DFT results

HSE06 run on tetragonal Be₂Zn₃SSe₄ (100) surface (space group I4̄m2), t_film = 3.8 Å finished: VBM depth below vacuum = 6.1 eV